Simulation summary

According to LDA, a neutral N vacancy in Na3N (Pm-3m) (32-atom cell) has a DOS within ~0.4 eV of E_F of 0.212 states/eV per atom.

According to HSE06, wurtzite-derived Zn2SbN3 has a volume of 13.0 Å³ per atom.

At the PBEsol level, the v_Sr (q = 0) defect (next to 4 Cu and 10 Sn) in Sr3Cu2Sn7 intermetallic (P2/m) (simulation box of 24 atoms) shows a DOS within ~0.4 eV of E_F of 0.427 states/eV per atom.

According to vdW-DF-cx, the (001) surface plane of niobium molybdenum silicide (NbMoSi) (Pnma) (film 8.0 angstroms in thickness) (remark: doubtful: it includes the strain energy of another functional's geometry) has a surface energy σ of 2.85 J/m^2.